Relaxed structures from a DFT study of La on Al's site next to La on Al's site in Al2O3 (R-3c)

They can include metastable forms and reference structures, such as a clean host or a free molecule. Learned potentials proposed many of the starting structures, and made any amorphous part.

A periodic cell (Al74La2O114, charge +1, net moment 1 μB), relaxed in HSE06:
190
Lattice="4.7529 10.9763 -4.3267 7.1293 -9.6043 -4.3267 -11.8822 -1.372 -4.3267" pbc="T T T"
O -0.742 -1.461 -11.928
O 1.648 0.121 -11.9
O -0.923 1.374 -11.936
Al -0.002 0.006 -11.062
Al -0.018 -2.725 -10.574
Al -2.367 1.377 -10.564
Al 2.351 1.391 -10.565
O -4.022 -1.26 -9.75
O 0.715 -1.251 -9.751
O -1.472 -0.021 -9.774
O -4.02 1.255 -9.759
O -1.65 2.865 -9.759
O -3.834 4.11 -9.756
O -1.663 5.384 -9.767
O -1.64 -5.363 -9.712
O -3.825 -4.12 -9.717
O 0.873 -4.077 -9.723
O -1.657 -2.851 -9.738
O 3.084 -2.824 -9.75
O 5.455 -1.262 -9.726
O 3.281 0.016 -9.745
O 0.704 1.264 -9.747
O 5.461 1.256 -9.734
O 3.117 2.859 -9.747
O 0.918 4.103 -9.738
Al -4.744 -5.486 -8.883
Al -0.012 -5.467 -8.881
Al -2.382 -1.381 -8.902
Al 2.363 -1.351 -8.903
Al 7.1 -1.354 -8.874
Al -4.75 2.738 -8.925
Al 4.746 2.742 -8.89
Al -2.383 6.855 -8.905
Al -0.01 2.745 -8.828
Al -4.718 -8.243 -8.388
Al -2.39 -4.115 -8.396
Al 2.307 -4.062 -8.412
Al -4.766 -0.003 -8.437
Al -0.018 -0.003 -8.431
Al 4.753 -0.003 -8.421
Al 9.481 -0.026 -8.382
Al -2.387 4.126 -8.436
Al 2.375 4.089 -8.411
Al -4.763 8.237 -8.408
O -0.834 1.445 -7.66
O -0.926 -9.584 -7.577
O -3.095 -8.337 -7.566
O -5.487 -6.77 -7.61
O -0.733 -6.747 -7.566
O -3.302 -5.503 -7.571
O 1.376 -5.432 -7.553
O -5.473 -4.249 -7.579
O -0.764 -4.215 -7.551
O 4.018 -4.072 -7.59
O -3.107 -2.641 -7.57
O 1.633 -2.614 -7.568
O 6.416 -2.629 -7.567
O -5.659 -1.381 -7.584
O -0.926 -1.387 -7.589
O 3.832 -1.352 -7.583
O -3.136 -0.152 -7.595
O 1.656 -0.13 -7.605
O 6.397 -0.114 -7.57
O -5.498 1.488 -7.597
O 4.061 1.485 -7.586
O 8.786 1.489 -7.602
O -3.345 2.742 -7.632
O 1.511 2.691 -7.619
O 6.231 2.744 -7.597
O -5.485 4.035 -7.579
O 4.033 4.001 -7.568
O 8.784 3.998 -7.6
O -0.743 4.082 -7.636
O -7.857 5.619 -7.566
O -3.121 5.602 -7.579
O 1.661 5.588 -7.587
O -5.693 6.879 -7.57
O -0.945 6.87 -7.584
O -3.137 8.102 -7.571
O 3.761 -6.346 -7.51
O 8.587 -1.378 -7.541
Al -2.464 1.314 -6.808
Al 2.434 1.331 -6.782
Al 0.007 5.539 -6.785
Al -7.124 -6.862 -6.737
Al -2.382 -6.862 -6.717
Al 2.236 -6.79 -6.682
Al -4.751 -2.762 -6.738
Al -0.007 -2.746 -6.731
Al 4.771 -2.678 -6.728
Al 9.522 -2.729 -6.701
Al -7.121 1.368 -6.734
Al 7.136 1.37 -6.742
Al -4.774 5.533 -6.735
Al 4.755 5.484 -6.72
Al -2.453 9.587 -6.735
Al -7.129 -1.391 -6.261
Al -2.362 -1.381 -6.252
Al 2.405 -1.378 -6.253
Al 4.761 2.742 -6.252
Al -4.797 2.814 -6.3
Al -2.392 6.868 -6.265
Al 2.314 -9.695 -6.224
Al -4.753 -5.504 -6.241
Al -0.051 -5.463 -6.242
Al 4.664 -5.405 -6.201
Al 7.158 -1.378 -6.241
Al -9.458 2.783 -6.239
Al 2.365 6.814 -6.238
Al 7.127 6.842 -6.241
La -0.103 2.707 -5.71
O 3.147 -8.14 -5.517
O 5.637 -6.888 -5.547
O -1.561 0.118 -5.477
O -3.964 1.323 -5.543
O 0.901 -6.857 -5.401
O -1.663 -5.605 -5.402
O 7.873 -5.596 -5.42
O -8.778 -4.021 -5.408
O -4.034 -4.019 -5.409
O 0.712 -4.029 -5.388
O 5.5 -4.013 -5.426
O -6.21 -2.758 -5.425
O -1.463 -2.749 -5.392
O 3.314 -2.746 -5.397
O 0.76 -1.58 -5.41
O -8.757 -1.496 -5.389
O -4.042 -1.506 -5.432
O 5.523 -1.51 -5.408
O -6.42 0.111 -5.421
O 3.253 0.052 -5.44
O 1.174 1.008 -5.41
O -8.581 1.381 -5.421
O 5.695 1.375 -5.419
O -6.408 2.648 -5.404
O 3.111 2.622 -5.415
O -2.283 2.666 -5.428
O 5.487 4.224 -5.414
O -4.137 4.317 -5.416
O 0.945 4.553 -5.388
O -1.45 5.47 -5.432
O 3.355 5.515 -5.39
O 5.494 6.761 -5.394
O 0.705 6.85 -5.422
O 3.103 8.335 -5.399
O 3.058 -5.576 -5.328
O 0.922 9.592 -5.34
Al -2.391 -4.134 -4.563
Al 0.081 -0.154 -4.574
Al -4.854 -0.114 -4.553
Al -9.47 -0.002 -4.551
Al 4.821 -0.031 -4.575
Al 4.756 8.235 -4.556
Al 4.755 -8.236 -4.54
Al 2.36 -4.089 -4.538
Al 2.493 4.15 -4.533
Al -2.544 4.294 -4.536
Al 2.368 -6.829 -4.054
Al -4.768 -2.765 -4.091
Al -0.004 -2.797 -4.084
Al 4.763 -2.761 -4.082
Al 2.463 1.275 -4.09
Al -7.131 1.392 -4.09
Al 4.783 5.527 -4.084
Al 0.06 5.558 -4.094
La -2.409 1.349 -3.417
O -0.902 4.035 -3.391
O -5.626 -1.324 -3.27
O -0.732 -1.254 -3.256
O -5.445 1.253 -3.263
O -0.257 1.297 -3.326
O 1.707 2.876 -3.314
O 1.637 -5.378 -3.216
O -0.923 -4.126 -3.228
O 3.834 -4.12 -3.246
O -3.114 -2.932 -3.242
O 1.645 -2.882 -3.232
O 4.07 -1.288 -3.233
O -3.533 -0.427 -3.225
O 1.577 -0.119 -3.218
O 4.062 1.246 -3.24
O 3.873 4.143 -3.234
O 1.679 5.4 -3.188
Al -2.378 -1.517 -2.361
Al 2.442 -1.44 -2.387
Al 0.128 2.803 -2.362
Al 0.133 -0.012 -1.926
O -1.641 -0.045 -1.224
O 0.933 -1.388 -1.064
O 0.766 1.502 -1.056

A periodic cell (Al74La2O114), relaxed in HSE06:
190
Lattice="4.7529 10.9763 -4.3267 7.1293 -9.6043 -4.3267 -11.8822 -1.372 -4.3267" pbc="T T T"
O -0.738 -1.461 -11.927
O 1.645 0.118 -11.898
O -0.923 1.375 -11.936
Al -0.003 0.007 -11.057
Al -0.01 -2.725 -10.572
Al -2.368 1.379 -10.564
Al 2.351 1.39 -10.564
O 3.086 -2.827 -9.75
O -1.468 -0.019 -9.776
O -4.019 1.258 -9.755
O -1.65 2.864 -9.754
O 3.125 2.86 -9.752
O -1.664 5.383 -9.767
O -1.637 -5.361 -9.71
O -3.822 -4.116 -9.717
O 0.875 -4.08 -9.72
O -1.653 -2.848 -9.736
O -4.018 -1.256 -9.745
O 0.717 -1.251 -9.749
O 5.457 -1.253 -9.727
O 3.282 0.016 -9.744
O 0.705 1.263 -9.746
O 5.465 1.259 -9.737
O -3.834 4.106 -9.744
O 0.923 4.099 -9.741
Al -4.742 -5.485 -8.883
Al -0.006 -5.472 -8.882
Al -2.378 -1.372 -8.896
Al 2.364 -1.357 -8.903
Al 7.106 -1.337 -8.876
Al -4.756 2.737 -8.897
Al 4.752 2.744 -8.891
Al -2.379 6.851 -8.901
Al -0.011 2.742 -8.814
Al -4.723 -8.243 -8.393
Al -2.385 -4.114 -8.397
Al 2.327 -4.074 -8.41
Al -4.751 0.006 -8.418
Al -0.024 0.007 -8.419
Al 4.757 0 -8.425
Al 9.486 -0.013 -8.391
Al -2.384 4.112 -8.415
Al 2.379 4.09 -8.416
Al -4.765 8.233 -8.403
O -0.936 -9.586 -7.573
O -3.099 -8.338 -7.565
O -5.486 -6.769 -7.606
O -0.736 -6.748 -7.567
O -3.3 -5.502 -7.573
O 1.377 -5.433 -7.551
O -5.471 -4.249 -7.579
O 4.038 -4.068 -7.601
O -3.104 -2.643 -7.573
O 1.642 -2.622 -7.567
O 6.425 -2.614 -7.563
O -5.657 -1.381 -7.581
O -0.917 -1.394 -7.592
O 3.838 -1.352 -7.584
O -3.115 -0.143 -7.588
O 1.662 -0.137 -7.607
O 6.401 -0.106 -7.568
O -0.831 1.449 -7.648
O -5.518 1.485 -7.614
O 4.066 1.486 -7.588
O 8.786 1.495 -7.601
O -3.354 2.734 -7.616
O 1.532 2.684 -7.637
O 6.233 2.748 -7.596
O -5.487 4.018 -7.567
O 4.036 4.002 -7.568
O 8.787 4.001 -7.598
O -0.727 4.098 -7.647
O -7.854 5.62 -7.565
O -3.116 5.598 -7.572
O 1.666 5.592 -7.588
O -5.689 6.871 -7.566
O -0.942 6.881 -7.587
O -3.138 8.102 -7.569
O 3.761 -6.33 -7.51
O -0.761 -4.216 -7.55
O 8.595 -1.366 -7.54
Al 2.441 1.322 -6.785
Al 0.007 5.55 -6.783
Al -7.123 -6.863 -6.726
Al -2.382 -6.864 -6.719
Al 2.243 -6.791 -6.681
Al -4.748 -2.766 -6.735
Al -0.001 -2.749 -6.731
Al 4.777 -2.677 -6.73
Al 9.526 -2.721 -6.699
Al -2.478 1.346 -6.714
Al -7.123 1.362 -6.732
Al 7.139 1.376 -6.734
Al -4.774 5.506 -6.73
Al 4.759 5.484 -6.716
Al -2.449 9.591 -6.739
Al 2.313 -9.685 -6.257
Al -7.137 -1.397 -6.257
Al -2.362 -1.375 -6.258
Al 2.408 -1.379 -6.252
Al 4.763 2.743 -6.25
Al -2.39 6.873 -6.262
Al -4.753 -5.509 -6.238
Al -0.048 -5.465 -6.243
Al 4.677 -5.401 -6.221
Al 7.164 -1.371 -6.241
Al -4.764 2.74 -6.248
Al -9.462 2.786 -6.237
Al 2.368 6.822 -6.238
Al 7.132 6.837 -6.236
La -0.034 2.722 -5.704
O 3.144 -8.132 -5.517
O 5.642 -6.882 -5.542
O -1.541 0.099 -5.478
O -4.004 1.235 -5.515
O -2.16 2.755 -5.456
O 0.903 -6.85 -5.397
O -1.661 -5.604 -5.403
O 7.874 -5.596 -5.417
O -8.778 -4.025 -5.403
O -4.033 -4.029 -5.41
O 0.715 -4.033 -5.386
O 5.503 -4.008 -5.423
O -6.214 -2.764 -5.428
O -1.461 -2.752 -5.396
O 3.318 -2.747 -5.396
O 0.765 -1.59 -5.406
O -8.765 -1.502 -5.386
O -4.041 -1.535 -5.437
O 5.529 -1.508 -5.405
O 3.27 0.047 -5.445
O -6.464 0.095 -5.416
O 1.19 0.97 -5.41
O -8.594 1.382 -5.422
O 5.698 1.376 -5.421
O -6.414 2.637 -5.398
O 3.106 2.624 -5.418
O 5.487 4.227 -5.415
O -4.138 4.307 -5.41
O 0.967 4.596 -5.383
O -1.431 5.505 -5.428
O 3.363 5.523 -5.387
O 5.5 6.762 -5.39
O 0.714 6.876 -5.422
O 3.106 8.34 -5.401
O 3.067 -5.571 -5.328
O 0.921 9.606 -5.345
Al 4.754 -8.232 -4.558
Al -2.393 -4.132 -4.564
Al 0.083 -0.158 -4.571
Al -4.845 -0.088 -4.626
Al -9.475 -0.003 -4.552
Al 4.831 -0.027 -4.572
Al -2.513 4.276 -4.576
Al 4.756 8.235 -4.555
Al 2.365 -4.092 -4.537
Al 2.499 4.16 -4.528
Al 2.375 -6.83 -4.058
Al -0.003 -2.8 -4.084
Al 4.765 -2.762 -4.082
Al -4.766 -2.748 -4.092
Al 2.461 1.266 -4.092
Al -7.131 1.385 -4.088
Al 4.791 5.524 -4.077
Al 0.064 5.572 -4.09
La -2.439 1.374 -3.53
O -0.884 4.063 -3.365
O -5.629 -1.315 -3.281
O -0.727 -1.262 -3.254
O -0.271 1.289 -3.32
O 1.701 2.877 -3.321
O 1.642 -5.38 -3.214
O -0.918 -4.128 -3.227
O 3.837 -4.12 -3.24
O -3.108 -2.928 -3.245
O 1.648 -2.885 -3.229
O 4.069 -1.291 -3.23
O -3.532 -0.423 -3.235
O 1.578 -0.122 -3.212
O 4.057 1.242 -3.244
O -5.462 1.26 -3.249
O 3.87 4.143 -3.231
O 1.684 5.409 -3.18
Al -2.381 -1.5 -2.367
Al 2.438 -1.443 -2.381
Al 0.116 2.8 -2.366
Al 0.121 -0.009 -1.93
O -1.642 -0.049 -1.217
O 0.93 -1.389 -1.063
O 0.764 1.501 -1.056

A periodic cell (Al74La2O114, charge -1, net moment 1 μB), relaxed in HSE06:
190
Lattice="4.7529 10.9763 -4.3267 7.1293 -9.6043 -4.3267 -11.8822 -1.372 -4.3267" pbc="T T T"
O -0.734 -1.464 -11.919
O 1.657 0.112 -11.876
O -0.925 1.375 -11.92
Al -0.001 0.009 -11.051
Al -0.017 -2.718 -10.57
Al -2.371 1.379 -10.573
Al 2.354 1.394 -10.55
O -4.027 -1.261 -9.755
O -1.472 -0.023 -9.785
O -4.029 1.255 -9.77
O -1.653 2.866 -9.76
O -3.84 4.11 -9.752
O -1.669 5.386 -9.771
O -1.637 -5.36 -9.708
O -3.826 -4.116 -9.718
O 0.859 -4.066 -9.714
O -1.663 -2.849 -9.743
O 3.081 -2.814 -9.749
O 0.718 -1.249 -9.745
O 5.457 -1.249 -9.724
O 3.287 0.022 -9.734
O 0.704 1.262 -9.743
O 5.476 1.263 -9.738
O 3.133 2.863 -9.747
O 0.926 4.102 -9.738
Al -4.743 -5.487 -8.88
Al -0.005 -5.472 -8.88
Al -2.386 -1.371 -8.909
Al 2.364 -1.348 -8.894
Al 7.11 -1.328 -8.882
Al -4.766 2.734 -8.913
Al 4.759 2.747 -8.891
Al -2.376 6.848 -8.896
Al -0.015 2.742 -8.809
Al -4.714 -8.248 -8.37
Al -2.384 -4.117 -8.4
Al 2.315 -4.065 -8.403
Al -4.764 0.006 -8.428
Al -0.032 0.001 -8.418
Al 4.754 0.007 -8.422
Al 9.494 0.004 -8.408
Al -2.394 4.108 -8.418
Al 2.376 4.087 -8.41
Al -4.759 8.233 -8.394
O -0.848 1.441 -7.672
O -3.377 2.722 -7.664
O -0.736 4.111 -7.669
O -0.927 -9.584 -7.564
O -5.482 -6.766 -7.596
O -0.734 -6.745 -7.567
O -3.299 -5.5 -7.569
O -5.472 -4.251 -7.58
O 4.031 -4.05 -7.609
O -3.116 -2.652 -7.578
O 1.637 -2.615 -7.559
O 6.422 -2.611 -7.561
O -5.661 -1.382 -7.582
O -0.924 -1.414 -7.618
O 3.833 -1.343 -7.58
O -3.13 -0.155 -7.62
O 1.652 -0.132 -7.597
O 6.397 -0.105 -7.571
O -5.535 1.486 -7.632
O 4.058 1.489 -7.582
O 8.782 1.497 -7.599
O 1.532 2.678 -7.647
O 6.223 2.75 -7.591
O -5.494 4.024 -7.571
O 4.032 4.005 -7.567
O 8.788 4.005 -7.594
O -7.857 5.62 -7.566
O -3.121 5.598 -7.568
O 1.667 5.594 -7.585
O -5.689 6.872 -7.562
O -0.94 6.88 -7.584
O -3.129 8.106 -7.562
O -3.089 -8.332 -7.539
O 3.764 -6.311 -7.511
O 1.377 -5.432 -7.547
O -0.762 -4.217 -7.549
O 8.595 -1.358 -7.548
Al 2.424 1.333 -6.766
Al 0.009 5.542 -6.776
Al -7.125 -6.863 -6.727
Al -2.374 -6.858 -6.71
Al 2.268 -6.804 -6.691
Al -4.759 -2.769 -6.732
Al -0.009 -2.744 -6.727
Al 4.769 -2.671 -6.73
Al 9.522 -2.716 -6.703
Al -2.49 1.334 -6.749
Al -7.119 1.364 -6.729
Al 7.136 1.377 -6.74
Al -4.784 5.512 -6.727
Al 4.756 5.486 -6.719
Al -2.429 9.599 -6.731
Al 2.341 -9.654 -6.267
Al -2.383 -1.408 -6.278
Al -4.753 2.747 -6.258
Al 4.755 2.742 -6.251
Al -2.391 6.878 -6.258
Al -4.754 -5.512 -6.235
Al -0.039 -5.466 -6.242
Al 4.688 -5.412 -6.225
Al -7.133 -1.392 -6.249
Al 2.393 -1.369 -6.238
Al 7.159 -1.372 -6.248
Al -9.461 2.783 -6.234
Al 2.366 6.835 -6.236
Al 7.129 6.837 -6.24
La -0.09 2.732 -5.701
O -4.02 1.225 -5.561
O -2.251 2.837 -5.569
O 3.123 -8.114 -5.473
O 5.653 -6.874 -5.512
O -1.578 0.026 -5.538
O 0.906 -6.847 -5.4
O -1.656 -5.605 -5.401
O 7.881 -5.593 -5.402
O -8.774 -4.029 -5.398
O -4.035 -4.033 -5.408
O 0.717 -4.027 -5.386
O 5.501 -4.008 -5.424
O -6.216 -2.767 -5.424
O -1.465 -2.769 -5.406
O 3.313 -2.741 -5.393
O 0.748 -1.574 -5.4
O -8.754 -1.505 -5.37
O -4.051 -1.543 -5.439
O 5.524 -1.506 -5.406
O -6.455 0.096 -5.409
O 3.264 0.05 -5.441
O 1.181 0.985 -5.385
O -8.585 1.385 -5.41
O 5.69 1.372 -5.423
O -6.409 2.642 -5.402
O 3.104 2.629 -5.412
O 5.479 4.23 -5.42
O -4.175 4.332 -5.405
O 0.963 4.609 -5.362
O -1.434 5.514 -5.421
O 3.359 5.526 -5.386
O 5.498 6.762 -5.391
O 0.712 6.886 -5.425
O 3.108 8.344 -5.406
O 0.919 9.615 -5.354
O 3.074 -5.564 -5.326
Al 4.755 -8.228 -4.569
Al -2.391 -4.133 -4.561
Al -4.817 -0.074 -4.614
Al 0.046 -0.119 -4.563
Al 4.821 -0.027 -4.567
Al -2.543 4.292 -4.588
Al 4.752 8.232 -4.551
Al 2.364 -4.094 -4.537
Al -9.457 -0.002 -4.528
Al 2.488 4.157 -4.526
Al 2.381 -6.838 -4.069
Al -0.004 -2.784 -4.084
Al 4.765 -2.763 -4.085
Al -4.763 -2.744 -4.089
Al 2.443 1.26 -4.069
Al -7.123 1.387 -4.087
Al 4.785 5.523 -4.079
Al 0.059 5.569 -4.083
La -2.33 1.437 -3.679
O -0.89 4.047 -3.356
O -5.609 -1.31 -3.276
O -0.727 -1.268 -3.253
O 1.71 2.881 -3.29
O 1.641 -5.383 -3.217
O -0.917 -4.125 -3.229
O 3.838 -4.118 -3.242
O -3.106 -2.917 -3.248
O 1.65 -2.89 -3.225
O 4.08 -1.296 -3.224
O -3.503 -0.367 -3.242
O 1.612 -0.145 -3.203
O 4.055 1.241 -3.237
O -5.472 1.265 -3.248
O 3.868 4.146 -3.229
O 1.68 5.413 -3.169
O -0.212 1.224 -3.135
Al -2.379 -1.467 -2.383
Al 2.451 -1.451 -2.377
Al 0.124 2.785 -2.331
Al 0.136 -0.013 -1.876
O -1.637 -0.075 -1.165
O 0.942 -1.399 -1.045
O 0.789 1.501 -0.978

A periodic cell (Al74La2O114, charge +1, net moment 1 μB), relaxed in DD-r2SCAN (32.2% exact exchange):
190
Lattice="4.7188 10.8976 -4.2966 7.0782 -9.5354 -4.2966 -11.797 -1.3622 -4.2966" pbc="T T T"
O -0.915 1.364 -11.852
O -0.736 -1.45 -11.845
O 1.637 0.119 -11.817
Al 0 0.006 -10.984
Al -0.019 -2.704 -10.502
Al -2.349 1.366 -10.491
Al 2.335 1.381 -10.492
O 0.865 -4.045 -9.656
O -1.645 -2.829 -9.67
O 3.062 -2.802 -9.683
O -3.992 -1.251 -9.682
O 5.416 -1.255 -9.657
O 0.711 -1.242 -9.683
O -1.461 -0.021 -9.705
O 3.257 0.016 -9.676
O -3.991 1.246 -9.691
O 5.422 1.247 -9.666
O 0.7 1.255 -9.68
O -1.637 2.844 -9.692
O 3.097 2.838 -9.68
O -3.807 4.081 -9.69
O 0.912 4.073 -9.672
O -1.651 5.346 -9.7
O -1.628 -5.325 -9.645
O -3.798 -4.09 -9.649
Al -4.716 2.719 -8.867
Al -4.709 -5.447 -8.821
Al -0.012 -5.426 -8.819
Al -2.364 -1.371 -8.838
Al 2.347 -1.342 -8.84
Al 7.049 -1.344 -8.81
Al -0.008 2.726 -8.765
Al 4.711 2.722 -8.827
Al -2.367 6.805 -8.842
Al 2.291 -4.032 -8.354
Al -4.731 -0.002 -8.379
Al -0.016 -0.004 -8.373
Al 4.718 -0.003 -8.362
Al -2.369 4.097 -8.38
Al 2.358 4.059 -8.354
Al -4.728 8.178 -8.35
Al -4.683 -8.184 -8.33
Al -2.372 -4.085 -8.339
Al 9.414 -0.025 -8.325
O -5.447 -6.722 -7.557
O 1.645 -0.13 -7.553
O -0.827 1.434 -7.61
O -3.323 2.724 -7.585
O 1.503 2.671 -7.568
O -0.738 4.054 -7.584
O -0.917 -9.516 -7.524
O -3.071 -8.277 -7.514
O -0.728 -6.7 -7.515
O 3.73 -6.299 -7.457
O -3.277 -5.463 -7.519
O 1.366 -5.392 -7.501
O -5.433 -4.218 -7.526
O -0.759 -4.184 -7.498
O 3.991 -4.043 -7.54
O -3.085 -2.622 -7.516
O 1.621 -2.597 -7.516
O 6.369 -2.611 -7.514
O -5.616 -1.371 -7.531
O -0.918 -1.378 -7.536
O 8.527 -1.367 -7.488
O 3.806 -1.344 -7.53
O -3.113 -0.148 -7.541
O 6.351 -0.112 -7.516
O -5.458 1.479 -7.544
O 4.032 1.474 -7.533
O 8.723 1.477 -7.548
O 6.188 2.724 -7.544
O -5.448 4.01 -7.53
O 4.005 3.972 -7.516
O 8.722 3.97 -7.547
O 1.649 5.547 -7.535
O -7.801 5.579 -7.514
O -3.099 5.56 -7.526
O -5.652 6.831 -7.518
O -0.938 6.818 -7.531
O -3.115 8.043 -7.518
Al -2.44 1.31 -6.767
Al -7.073 -6.813 -6.69
Al -2.364 -6.813 -6.669
Al -4.716 -2.743 -6.69
Al -0.006 -2.727 -6.684
Al 4.737 -2.66 -6.681
Al 9.454 -2.709 -6.653
Al 2.415 1.32 -6.735
Al -7.069 1.358 -6.687
Al 7.085 1.36 -6.693
Al 4.722 5.444 -6.674
Al -4.741 5.497 -6.688
Al 0.008 5.497 -6.737
Al -2.437 9.516 -6.685
Al 2.219 -6.739 -6.635
Al -4.765 2.804 -6.265
Al 2.297 -9.627 -6.175
Al -4.719 -5.465 -6.199
Al -0.051 -5.424 -6.199
Al 4.631 -5.365 -6.162
Al -7.076 -1.381 -6.218
Al -2.345 -1.37 -6.209
Al 2.388 -1.369 -6.21
Al 7.108 -1.368 -6.198
Al 4.726 2.721 -6.21
Al -9.389 2.764 -6.197
Al -2.373 6.816 -6.221
Al 2.348 6.764 -6.195
Al 7.077 6.793 -6.2
La -0.102 2.688 -5.655
O 3.125 -8.083 -5.475
O 5.597 -6.84 -5.507
O -3.944 1.312 -5.514
O 0.894 -6.809 -5.365
O -1.65 -5.565 -5.365
O 7.818 -5.556 -5.382
O -8.714 -3.994 -5.37
O -4.004 -3.992 -5.372
O 0.707 -4.002 -5.35
O 5.462 -3.986 -5.389
O -6.165 -2.74 -5.387
O -1.453 -2.73 -5.355
O 3.291 -2.728 -5.36
O 0.756 -1.572 -5.371
O -8.692 -1.485 -5.352
O -4.013 -1.495 -5.393
O 5.485 -1.499 -5.37
O 3.234 0.049 -5.403
O -6.37 0.109 -5.383
O -1.546 0.114 -5.439
O 1.168 0.991 -5.373
O -8.518 1.37 -5.384
O 5.654 1.365 -5.381
O -6.36 2.631 -5.368
O -2.29 2.633 -5.392
O 3.088 2.604 -5.378
O 5.448 4.193 -5.377
O -4.113 4.29 -5.381
O 0.943 4.527 -5.35
O -1.441 5.425 -5.394
O 3.331 5.476 -5.353
O 5.456 6.713 -5.357
O 0.699 6.805 -5.385
O 3.082 8.273 -5.362
O 3.038 -5.536 -5.291
O 0.914 9.523 -5.301
Al 4.722 -8.177 -4.504
Al -2.373 -4.105 -4.531
Al 2.344 -4.061 -4.507
Al 0.085 -0.157 -4.541
Al -4.827 -0.128 -4.507
Al -9.4 -0.003 -4.518
Al 4.789 -0.032 -4.542
Al 2.477 4.121 -4.502
Al -2.533 4.253 -4.51
Al 4.723 8.176 -4.524
Al -4.733 -2.751 -4.063
Al -0.003 -2.778 -4.056
Al 4.73 -2.742 -4.055
Al 2.448 1.262 -4.064
Al -7.079 1.382 -4.063
Al 0.059 5.519 -4.066
Al 4.748 5.488 -4.059
Al 2.352 -6.782 -4.028
La -2.389 1.337 -3.387
O -0.896 4 -3.367
O -0.247 1.284 -3.298
O 1.695 2.856 -3.292
O 1.626 -5.342 -3.195
O -0.915 -4.097 -3.206
O 3.808 -4.091 -3.224
O -3.092 -2.913 -3.219
O 1.634 -2.862 -3.209
O -5.588 -1.322 -3.245
O 4.043 -1.28 -3.21
O -0.728 -1.246 -3.233
O -3.51 -0.43 -3.199
O 1.571 -0.122 -3.195
O -5.403 1.242 -3.241
O 4.034 1.237 -3.217
O 3.847 4.114 -3.212
O 1.666 5.362 -3.165
Al 2.428 -1.432 -2.369
Al -2.361 -1.51 -2.343
Al 0.13 2.78 -2.342
Al 0.135 -0.014 -1.912
O -1.628 -0.048 -1.211
O 0.927 -1.379 -1.057
O 0.763 1.49 -1.047
